Simulation summary

1. IrSi(011) (axes b < a < c), Si-terminated, with an atomic N adlayer, supercell area of 1.57 nm²: RPBE//rev-vdW-DF2 (remark: not checked against measurements; the surface itself rearranges; lies above a mixture of thinner and denser layers in rev-vdW-DF2) E_f per adsorbate at 2.5 nm⁻² (average, referenced to N2(g)) 1.12 eV, E_f per adsorbate at 5.1 nm⁻² (average, referenced to N2(g)) 1.02 eV